r2SCAN meta-GGA gives Nb4O5 in I4/m an energy of formation of -2.11 eV per atom.

r2SCAN meta-GGA gives ZnMn2S4 in Fd-3m an energy of formation of -0.90 eV per atom.

RPBE gives Th2GeN2 in No. 139 (compare: mixture) a volume in RPBE of 22.16 Å³ per atom, a formation energy in RPBE of -1.153 eV per atom and a largest moment on an atom in RPBE of 0.30 μB.

AFQMC on cohesion (against r2SCAN) predicts that ScAl2CON in No. 166 has a correction by AFQMC to the cohesive energy of -0.03 eV per atom.